| formula | symmetry | case | method | remark | result |
|---|---|---|---|---|---|
| ordered W0.5Mo0.5Ru | Pmmm, no. 47 | - | HISS | - | bulk modulus 344 GPa |
| ZrZnF6 | R-3, no. 148 | +1.6% uniaxial strain along [0001] | r2SCAN | without LO-TO splitting | top optical phonon 657 cm-1 |
| BiHg3ClI2 | Pm, no. 6 | - | PBEsol | - | volume 36.5 Å³/atom |
| SrMg2Au | Cmcm | - | HSE06 | - | volume 26.5 Å³/atom |